First-principles data

Cu2 Mo1 Se4 [P-42m]
functional: LAK
theoretical smallest direct gap: 1.259 eV